[PBEsol] Fr2VOF5 (I4mm): lowest zone-center optical phonon frequency (negative if imaginary) = 43.21 cm-1
[PBEsol] InAsO4 (I4_1/amd, tetragonal): lowest zone-center optical phonon frequency (negative if imaginary) = 55.78 cm-1, direction-averaged optical dielectric constant = 4.147, polarization-averaged long-wavelength refractive index = 2.036
[MACE-MPA-0+D3(BJ) (machine-learned potential)] Ba2In2O5 (C2/m, monoclinic): lowest zone-center optical phonon frequency (negative if imaginary) = 81.94 cm-1
[PET-OMat-S (machine-learned potential)] ScAu8Ga2 (C2/m, monoclinic): lowest zone-center optical phonon frequency (negative if imaginary) = 29.37 cm-1
[PBEsol] YBiO4 (P2/c): lowest zone-center optical phonon frequency (negative if imaginary) = 75.76 cm-1
[PBEsol] RhCo3Pt (R3m, rhombohedral): lowest zone-center optical phonon frequency (negative if imaginary) = 69.52 cm-1
[PBEsol] BaAgSi (P6_3/mmc, hexagonal): lowest zone-center optical phonon frequency (negative if imaginary) = 59.89 cm-1
[MACE-MPA-0 (machine-learned potential)] Pd8Au3 (C2/m, monoclinic): lowest zone-center optical phonon frequency (negative if imaginary) = 54.94 cm-1
[PET-OMat-S (machine-learned potential)] Hf2Co6B (Fm-3m, cubic): lowest zone-center optical phonon frequency (negative if imaginary) = 90.10 cm-1
[PBEsol] Ti2TaIr (P4/mmm): lowest zone-center optical phonon frequency (negative if imaginary) = 116.6 cm-1
[PBEsol] RuNi2Cu2 (R-3m, rhombohedral): lowest zone-center optical phonon frequency (negative if imaginary) = 79.73 cm-1
[MACE-MPA-0 (machine-learned potential)] CrMn2Si (P4/mmm, tetragonal): lowest zone-center optical phonon frequency (negative if imaginary) = 147.1 cm-1
[PBEsol] CoPdSb2 (P-3m1, trigonal): lowest zone-center optical phonon frequency (negative if imaginary) = 105.7 cm-1
[PET-OMAD-S (machine-learned potential)] Ge5Te6 (C2/m, monoclinic): lowest zone-center optical phonon frequency (negative if imaginary) = -26.81 cm-1
[PBEsol] Nb4InC2Se (P-6m2, hexagonal): lowest zone-center optical phonon frequency (negative if imaginary) = 76.78 cm-1
[MEAM (force field)] CoCu3 (C2/m): lowest zone-center optical phonon frequency (negative if imaginary) = 121.7 cm-1